First-principles data

According to PBEsol (partly with r²SCAN force constants) + T-matrix and Boltzmann transport, carbon-site titanium in 4H-silicon carbide (4H, Ti_C(h), off-center and interstitial-plus-vacancy-like, charge +1, 1 unpaired electron, [Ti_C] = 1e20 cm⁻³, free-carrier scattering not included, direction-averaged value) (remark: the same calculation in r2SCAN missed its lab check on dopants that give free carriers; the defect's scattering is probably a little low; leaves out scattering by the defect's spin or reorientation; from a small supercell, whose images affect the defect strongly) has a reduction of the lattice thermal conductivity at 300 K of 65 % and an added thermal resistivity at 300 K of 4.5 m K/kW.